formula  space group  method  calculated E_g [eV]
W2GeSi3  Cm  AM05  0.00
ordered ZnS0.5Se0.5  Cm  revPBE+D3(BJ)  1.83